First-principles data

DFT (r2SCAN) gives Te substituting for As (next to 1 Al and 3 Ga) in Ga3Al2PAs4 [Cm] (1 in 12) a lattice constant a of 6.941 Å, a lattice constant b of 19.98 Å, a lattice constant c of 4.049 Å, a mean distance from the doped site to its 4 nearest neighbours of 2.696 Å and a change in volume per atom of 2.511 %.
DFT-PBEsol gives In substituting for Zn in Zr2CoZn [P4/mmm] (1 in 8) a density of states within about 0.4 eV of the Fermi level of 0.771 states/eV per atom, a net spin moment of the cell of 0.000 μB and a largest spin moment on one atom of 1.011 μB.